[HSE06 ΔSCF on r2SCAN geometries] amorphous In-Ga oxide (In:Ga = 3:1), O atom (neighbours Ga at 1.91 Å (which has 5 O), In at 2.07 Å (5 O), In at 2.17 Å (5 O); 2.17 Å from the defect) at an O vacancy (charge 0; the missing O was bonded to 3 In and 1 Ga; nearest metals In at 1.8 Å, In at 2.0 Å, Ga at 2.1 Å, In at 2.7 Å and Ga at 3.7 Å) (remark: not checked against measurements; a learned potential made the glass; it may ionize in a larger cell): O 1s chemical shift in binding energy, referenced to the average of all O sites in the defect-free film = 0.15 eV
[HSE06 ΔSCF on r2SCAN+rVV10 geometries] hydroxylated hexagonal La2O3(0001) surface at a coverage of 10.0 OH nm⁻², surface O atom (bonded to 3 La, and to Al of the adsorbate; 0.7 Å below the adsorbate-free surface's top heavy atom) beside the adsorbed product of the step O-H* + AlMe2(OiPr) → O-AlMe(OiPr)* + CH4, adsorbed at a surface density of 0.83 × 10¹⁴ per cm² (remark: its lab check passed, but had no case like this; one of several forms of this termination; the surface is metastable, as it has a lower form; the substrate's O line converged slowly; the product may have lower forms; a little less sure, as it converged slowly): binding energy offset of the oxygen 1s photoemission peak from the substrate's own peak = 0.78 eV
[HSE06 ΔSCF] amorphous HfO2 on amorphous Al2O3, O atom (bonded to 1 Al at 1.77 Å and 2 Hf at 2.03 to 2.17 Å; 0.2 Å into the amorphous Al2O3 from the interface) in a stack (remark: atoms' shifts narrowly missed their lab check; one small model of the interface): oxygen 1s binding energy minus its average over the interior of the amorphous Al2O3 layer = -0.65 eV
[r2SCAN ΔSCF on HSE06 geometries] amorphous HfO2 on amorphous InGaZn4O7, O atom (bonded to 2 Zn at 1.97 to 2.04 Å and 1 In at 2.05 Å; 2.8 Å from the defect's centre; 5.5 Å into the amorphous InGaZn4O7 from the interface) at an O vacancy (charge +2; 5.5 Å into the amorphous InGaZn4O7 from the interface) in a stack (remark: atoms' shifts narrowly missed their lab check; one small model of the interface; includes a wider rearrangement of the stack): oxygen 1s binding energy minus its average over the interior of the amorphous InGaZn4O7 lacking the defect = 0.26 eV
[HSE06 ΔSCF on r2SCAN geometries] 4H-carborundum, pair made of O in an interstitial position and a Cl-on-C substitution, 4H polytype, charge -1, on the C site with 4 Si at 1.89 Å, atom: O with 3 Si at 1.69 to 1.95 Å, part of the defect (remark: such values missed their lab check): O 1s binding energy minus that of oxygen substituting for carbon in charge state +2 = -3.82 eV
[HSE06 ΔSCF on r2SCAN+rVV10 geometries] hydroxylated β-Ga2O3(010) surface with 5.8 terminal and 5.8 bridging OH groups per nm², O atom (in C4H10GaO3; bonded to 2 O; accepting an H bond from O) of the adsorbed product of the step O-GaEt2* + O3 → O-GaEt(CH2CH2-OOOH)* (earlier: GaEt3 binds at O-H and loses Et as C2H6), adsorbed at a surface density of 0.73 × 10¹⁴ per cm² (remark: not checked against measurements; the product may have lower forms; less sure, as electrons probably drifted into a level that the hole pulls down): O 1s binding energy shift referenced to O bonded to 2 O in the free O3 molecule = -7.29 eV
[PBEsol ΔSCF on r2SCAN+rVV10 geometries] Ru(0001), with a quarter layer of O in hcp hollows (2×2), O atom (bonded to P, and to Ru of the surface) of intact adsorbed BuPO3H2, coverage 0.57 per nm² (remark: not checked against measurements): core-level O 1s binding-energy shift (relative to O bonded to P in gaseous BuPO3H2, after adding the adsorbate-free surface's work function) = -0.35 eV
[r2SCAN ΔSCF] orthorhombic Hf0.5Zr0.5O2 between W(001) electrodes with 6.0 more O per nm², O atom (bonded to 1 W at 2.03 Å and 2 Zr at 2.12 to 2.15 Å; 3.1 Å from the defect's centre; 2.2 Å into the orthorhombic Hf0.5Zr0.5O2 from the electrode's outer plane that the polarization points towards) at N on O's site (in the electrode's outer plane that the polarization points towards) in a stack (remark: atoms' shifts narrowly missed their lab check; one small model of the interface; the stack has a lower, rebuilt form; includes a wider rearrangement of the stack; atoms move off their sites): defect-induced shift in the O 1s binding energy of the same atom = 0.70 eV
[HSE06 ΔSCF on r2SCAN geometries] a-InZnO (In:Zn = 1:1), O atom (neighbours Zn at 1.88 Å (which has 4 O), In at 2.03 Å (5 O), In at 2.16 Å (5 O); 3.18 Å from the defect) at an O vacancy with one H 3.4 Å away (charge -1; as H on metal; the missing O was bonded to 3 In and 1 Zn; the metals nearest to the vacant site are Zn at 1.6 Å, In at 1.9 Å, In at 1.9 Å, In at 2.8 Å and In at 3.4 Å) (remark: not checked against measurements; a learned potential made the glass; it may ionize in a larger cell; metals trap two of the electrons, and in HSE06 such forms are almost never as stable as charge +1; without the cell's charged background, about 0.2 eV higher per unit of positive charge): O 1s chemical shift in binding energy, referenced to the average of all O sites in the defect-free film = -0.48 eV
[HSE06 ΔSCF on r2SCAN+rVV10 geometries] bare monoclinic HfO2(-111), O atom (bonded to C, and to Hf of the surface; O-C 1.19 Å, O-surface Hf 2.32 Å) of intact adsorbed CoCp(CO)2, coverage 0.76 per nm² (remark: not checked against measurements): core-level O 1s binding-energy shift (relative to O bonded to C in gaseous CoCp(CO)2) = -0.94 eV
[r2SCAN ΔSCF on r2SCAN+rVV10 geometries] α-cristobalite SiO2(101) surface with 4.9 single silanol groups per nm², O atom (in H3O2Si; bonded to O and Si) of the adsorbed product of the step O-SiH3* + H2O2 → O-SiH2(OOH)* + H2 (earlier: SiH3(NiPr2) binds at O-H and loses NiPr2 as HNiPr2), adsorbed at a surface density of 0.61 × 10¹⁴ per cm² (remark: not checked against measurements; the product may have lower forms; less sure, as electrons probably drifted into a level that the hole pulls down): O 1s core-electron binding energy shift (ΔCEBE) from the O with bonded neighbours H and O in H2O2 vapour = -1.72 eV, O 1s final-state shift referenced to the O bonded to O and H in H2O2(g) = -1.77 eV
[LAK ΔSCF on r2SCAN geometries] non-crystalline In–Ga–Zn oxide with [In]:[Ga]:[Zn] = 2:1:3, hydroxyl's O at interstitial H (charge +1) (remark: a learned potential made the glass; without the cell's charged background, about 0.2 eV higher per unit of positive charge; some sites include a lasting rearrangement of the glass): mean O 1s core-level binding-energy shift over 29 sites (relative to the O mean in the defect-free film) = 1.54 eV, lowest O 1s core-level shift among 29 sites, relative to the mean O 1s binding energy of the defect-free film = 0.66 eV, maximum ΔE_B(O 1s) over 29 sites, referenced to the mean for O in the defect-free film = 2.39 eV, average O 1s binding energy of the 8 sites bonded to 2 In and 1 Zn minus the average for O in the defect-free film = 1.40 eV, O 1s XPS binding-energy shift from the element's average in the defect-free film (mean over the 3 sites 3-fold coordinated by In) = 1.75 eV, O 1s core-level shift (CLS) averaged over the 5 sites with 1 In, 1 Ga and 1 Zn as bonded neighbours, referenced to the mean O binding energy in the defect-free film = 1.80 eV
[HSE06 ΔSCF] Si0.75Ge0.25(001) channel strained to Si with HfO2/SiO2 as gate dielectric, O atom (bonded to 3 Si at 1.78 to 1.90 Å; 2.3 Å from the defect's centre; 1.8 Å into the amorphous SiO2 from the Si0.75Ge0.25/SiO2 interface at the channel's upper face) at a Si dangling bond (backed by one Ge, one O and one Si) with added O (charge +1; 0.2 Å into the Si0.75Ge0.25 from the Si0.75Ge0.25/SiO2 interface at the channel's upper face) in a stack (remark: atoms' shifts narrowly missed their lab check; one small model of the interface; the alloy is an ordered stand-in; the defect has rebonded away from its first site): defect-induced shift in the O 1s binding energy of the same atom = 1.83 eV
[PBEsol ΔSCF on HSE06 geometries] amorphous Al2O3 on amorphous InGaZn4O7, O atom (bonded to 2 Al at 1.73 to 1.78 Å and 1 Zn at 1.91 Å; 2.9 Å from the defect's centre; 0.8 Å into the amorphous Al2O3 from the interface) at an O vacancy with added 2 H (charge +2; 0.1 Å into the amorphous Al2O3 from the interface) in a stack (remark: atoms' shifts narrowly missed their lab check; one small model of the interface; includes a wider rearrangement of the stack; atoms move off their sites): oxygen 1s binding energy minus its average over the interior of the amorphous Al2O3 lacking the defect = 0.32 eV, initial-state component of the O 1s binding-energy shift, referenced to the average peak position inside the pristine a-Al2O3 = 0.64 eV, screening contribution to the O 1s binding-energy shift with respect to the average inside the a-Al2O3 without the defect = -0.32 eV
[HSE06 ΔSCF] Si0.5Ge0.5(001)/SiO2 heterostructure with the Si0.5Ge0.5 epitaxially strained to Si, O atom (bonded to 2 Si at 1.62 to 1.64 Å with an angle of 132°; 3.1 Å from the defect's centre; 2.9 Å into the amorphous SiO2 from the interface) at an O vacancy (charge 0; 0.2 Å into the Si0.5Ge0.5 from the interface) in a stack (remark: atoms' shifts narrowly missed their lab check; one small model of the interface; the alloy is an ordered stand-in): oxygen 1s binding energy minus its average over the interior of the amorphous SiO2 lacking the defect = -0.15 eV
[LAK ΔSCF on r2SCAN geometries] amorphous In-Ga-Zn oxide (In:Ga:Zn = 5:1:3), O atom (of a hydroxyl; neighbours In at 2.10 Å (which has 5 O), In at 2.23 Å (6 O); H at 0.969 Å; 0.97 Å from the defect) at interstitial H (charge -1; as a hydroxyl; nearest metals In at 2.5 Å, In at 2.6 Å, In at 2.6 Å, Ga at 2.7 Å and Zn at 3.0 Å) (remark: a learned potential made the glass; it may ionize in a larger cell; metals trap two of the electrons, and in HSE06 such forms are almost never as stable as charge +1; without the cell's charged background, about 0.2 eV higher per unit of positive charge): O 1s chemical shift in binding energy, referenced to the average of all O sites in the defect-free film = 1.84 eV
[r2SCAN ΔSCF on r2SCAN+rVV10 geometries] bare (111)-oriented platinum surface, O atom (in OH; bonded to H, and to 2 Pt of the surface) of the adsorbed product of the step H2O → OH* + H* (H2O dissociates at a bond to H), adsorbed at a surface density of 0.94 × 10¹⁴ per cm² (remark: not checked against measurements; the program warned about the relaxation's electronic state; the product may have lower forms): O 1s BE shift from O with 2 bonded H neighbors in H2O vapor (WF of the adsorbate-free surface added) = -3.74 eV, initial-state O 1s binding energy shift (vs. O bound to 2 H in gaseous H2O, work function of the adsorbate-free surface added) = 2.05 eV, final-state (FS) term of the O 1s CLS (ref. O bound to 2 H in H2O gas, adsorbate-free surface WF added) = -5.79 eV
[HSE06 ΔSCF on r2SCAN geometries] α-Al2O3 in R-3c, La on Al's site next to interstitial O, charge 0, atom: O with 3 Al at 1.83 to 1.96 Å and 1 La at 2.51 Å, 2.5 Å from the defect (remark: such values missed their lab check): E_B(O 1s) − E_B(O 1s, perfect crystal) = -0.74 eV
[r2SCAN ΔSCF on HSE06 geometries] HfO2/Si(001), O atom (bonded to 1 Si at 1.63 Å and 1 Hf at 2.07 Å with an angle of 137°; 3.6 Å from the defect's centre; 0.9 Å into the amorphous HfO2 from the interface) at a Si dangling bond (backed by three Si) with added Cl (charge 0; at the interface) in a stack (remark: atoms' shifts narrowly missed their lab check; one small model of the interface): defect-induced shift in the O 1s binding energy of the same atom = -0.39 eV
[LAK ΔSCF on r2SCAN geometries] amorphous SiO2 film with W(110) top and bottom electrodes and 1.8 × 10¹⁴ cm⁻² of extra oxygen, O atom (bonded to 1 Si at 1.58 Å and 1 Al at 1.74 Å with an angle of 142°; bonded to the added Al; 3.6 Å into the amorphous SiO2 from the electrode's outer plane) at Al on Si's site (3.0 Å into the amorphous SiO2 from the electrode's outer plane) in a stack (remark: atoms' shifts narrowly missed their lab check; one small model of the interface; the stack has a lower, rebuilt form; includes a wider rearrangement of the stack; the shift's zero is unsure by a few tenths of an eV): ΔE_B(O 1s) relative to the mean E_B 3 to 5.5 Å from the metal in amorphous SiO2 without the defect = -1.10 eV
[HSE06 ΔSCF on r2SCAN geometries] ordered Hf0.5Zr0.5O2 in Pc, pair made of an O vacancy and a La-on-Hf substitution, polar orthorhombic phase, Hf and Zr in alternate (001) planes, charge -1, on the O site with 2 Hf at 2.04 to 2.13 Å and 1 Zr at 2.17 Å, atom: O with 2 Zr at 2.10 to 2.24 Å, 1 Hf at 2.15 Å and 1 La at 2.47 Å, 2.5 Å from the defect (remark: such values missed their lab check): O 1s XPS chemical shift vs. the equivalent site in the defect-free crystal = -0.55 eV, O 1s core-level binding energy shift relative to the average over O sites in the perfect crystal = -0.31 eV
[HSE06 ΔSCF on r2SCAN geometries] amorphous Ga-Zn oxide (Ga:Zn = 1:1), O atom (of a hydroxyl; neighbours Ga at 1.86 Å (which has 4 O), Zn at 1.97 Å (4 O); H at 0.986 Å; 0.99 Å from the defect) at interstitial H (charge +1; as a hydroxyl; nearest metals Ga at 2.4 Å, Zn at 2.4 Å, Ga at 2.7 Å, Ga at 2.7 Å and Zn at 2.9 Å) (remark: a learned potential made the glass; includes a lasting rearrangement of the glass; without the cell's charged background, about 0.2 eV higher per unit of positive charge): O 1s chemical shift in binding energy, referenced to the average of all O sites in the defect-free film = 1.35 eV
[HSE06 ΔSCF] amorphous InGaZnO4 with an amorphous Al2O3 overlayer, O atom (bonded to 3 Al at 1.75 to 2.01 Å; 3.2 Å from the defect's centre; 3.0 Å into the amorphous Al2O3 from the interface) at an O vacancy with added S (charge +2; 5.6 Å into the amorphous Al2O3 from the interface) in a stack (remark: atoms' shifts narrowly missed their lab check; one small model of the interface; includes a wider rearrangement of the stack): oxygen 1s binding energy minus its average over the interior of the amorphous Al2O3 lacking the defect = 0.32 eV
[PBEsol ΔSCF on HSE06 geometries] amorphous In3GaZn2O8 with an amorphous Al2O3 overlayer, O atom (bonded to 3 Al at 1.82 to 1.87 Å; 2.0 Å from the defect's centre; 1.3 Å into the amorphous Al2O3 from the interface) at an O vacancy (charge +2; 0.6 Å into the amorphous In3GaZn2O8 from the interface) in a stack (remark: atoms' shifts narrowly missed their lab check; one small model of the interface; includes a wider rearrangement of the stack; atoms move off their sites): oxygen 1s binding energy minus its average over the interior of the amorphous Al2O3 lacking the defect = 1.12 eV, initial-state component of the O 1s binding-energy shift, referenced to the average peak position inside the pristine a-Al2O3 = 1.32 eV, screening contribution to the O 1s binding-energy shift with respect to the average inside the a-Al2O3 without the defect = -0.20 eV
[PBEsol ΔSCF on HSE06 geometries] Al2O3/Si(001), O atom (bonded to 2 Si at 1.65 to 1.67 Å with an angle of 146°; 2.0 Å from the defect's centre; 0.1 Å into the Si from the interface) at a Si dangling bond (backed by two Si and one O) with added F (charge 0; 0.2 Å into the Si from the interface) in a stack (remark: atoms' shifts narrowly missed their lab check; one small model of the interface): defect-induced shift in the O 1s binding energy of the same atom = 0.20 eV, initial-state term of ΔE_B(O 1s) relative to the same atom in the defect-free model = 0.19 eV, ΔE_B^final(O 1s), screening term only, vs. the same atom without the defect = 0.01 eV
[r2SCAN ΔSCF] non-crystalline In–Ga–Zn oxide with [In]:[Ga]:[Zn] = 1:1:2, O atom (neighbours Zn at 1.89 Å (which has 4 O), Zn at 1.96 Å (4 O), In at 2.14 Å (5 O); 2.31 Å from the defect) at an O vacancy (charge +2; the missing O was bonded to 2 In and 2 Zn; nearest metals Zn at 2.3 Å, In at 2.3 Å, In at 2.3 Å, Zn at 2.8 Å and Zn at 3.2 Å) (remark: not checked against measurements; a learned potential made the glass; without the cell's charged background, about 0.2 eV higher per unit of positive charge): O 1s chemical shift in binding energy, referenced to the average of all O sites in the defect-free film = -0.16 eV
[HSE06 ΔSCF] amorphous HfO2 on amorphous InGaZnO4, O atom (bonded to 3 Ga at 1.87 to 1.92 Å; 3.0 Å from the defect's centre; 4.6 Å into the amorphous InGaZnO4 from the other interface) at an O vacancy (charge +2; 6.5 Å into the amorphous InGaZnO4 from the interface) in a stack (remark: atoms' shifts narrowly missed their lab check; one small model of the interface): defect-induced shift in the O 1s binding energy of the same atom = 0.26 eV
[RPBE ΔSCF on r2SCAN+rVV10 geometries] bare (111)-oriented aluminum surface, O atom (bonded to Ru) of intact adsorbed RuO4, adsorbed at a surface density of 0.91 × 10¹⁴ per cm² (remark: not checked against measurements; at best metastable, as a reacted form is lower; a charge-transfer final state, so the main line may lie higher): ΔBE(O 1s) vs. O bonded to Ru in RuO4(g) (adsorbate-free surface work function Φ added) = -5.40 eV
[r2SCAN ΔSCF] non-crystalline In–Ga–Zn oxide with [In]:[Ga]:[Zn] = 5:1:6, O atom (of those within 4 Å) whose 1s level changes most at an O vacancy (charge 0) (remark: not checked against measurements; a learned potential made the glass; some sites may ionize in a larger cell; some sites include a lasting rearrangement of the glass): average O 1s binding energy of the 5 sites bonded to 1 In and 3 Zn minus the average for O in the defect-free film = 0.10 eV
[PBEsol ΔSCF on HSE06 geometries] amorphous In2O3 with an amorphous HfO2 overlayer, O atom (bonded to 1 Al at 1.82 Å and 2 In at 2.09 to 2.28 Å; bonded to the added Al; 3.2 Å into the amorphous In2O3 from the interface) at Al on In's site with added H (charge +3; 4.1 Å into the amorphous In2O3 from the interface) in a stack (remark: atoms' shifts narrowly missed their lab check; one small model of the interface; includes a wider rearrangement of the stack): oxygen 1s binding energy minus its average over the interior of the amorphous In2O3 lacking the defect = 0.24 eV, initial-state component of the O 1s binding-energy shift, referenced to the average peak position inside the pristine a-In2O3 = -0.10 eV, screening contribution to the O 1s binding-energy shift with respect to the average inside the a-In2O3 without the defect = 0.34 eV
[HSE06 ΔSCF on r2SCAN geometries] a-GaZnO (Ga:Zn = 1:5), O atom (neighbours Ga at 1.89 Å (which has 4 O), Zn at 2.00 Å (4 O), Zn at 2.03 Å (4 O), Zn at 2.11 Å (5 O)), melt-quench model no. 3, without defects (remark: not checked against measurements; a learned potential made the glass): O 1s chemical shift in binding energy, referenced to the average of all O sites in the defect-free film = 0.62 eV
[r2SCAN ΔSCF on HSE06 geometries] Al2O3 film on the Al0.25Ga0.75N(0001) substrate, O atom (bonded to 2 Al at 1.82 to 1.84 Å and 1 Ga at 1.91 Å; 3.7 Å from the defect's centre; 0.9 Å into the amorphous Al2O3 from the interface at the Ga face (0001) of Al0.25Ga0.75N) at interstitial H (charge +1; 0.7 Å into the amorphous Al2O3 from the interface at the Ga face (0001) of Al0.25Ga0.75N) in a stack (remark: atoms' shifts narrowly missed their lab check; one small model of the interface; the glass has partly ordered; a bond of the stack has broken): defect-induced shift in the O 1s binding energy of the same atom = 0.31 eV